| Compound | Symmetry | Method | Remark | Result |
|---|---|---|---|---|
| MgScPtAu | F-43m | r2SCAN | without LO-TO splitting | highest optical phonon frequency at Γ 269 cm⁻¹ |
| rhombohedral Ge9Si | R3m | GFN1-xTB (tight binding) | - | atomic volume 24.1 Å³ per atom |
| rhombohedral Li2SiTeO6 | R3 | r2SCAN+rVV10 | - | me* 0.67 m_e |
| orthorhombic TiNb2TaC4 | Pmmm | r2SCAN | - | unit cell dimension a 3.140 angstrom; lattice constant b 4.448 angstrom; c 6.279 angstrom; density 8.762 g/cm3; nearest-neighbor distance averaged over all atoms 2.209 angstrom |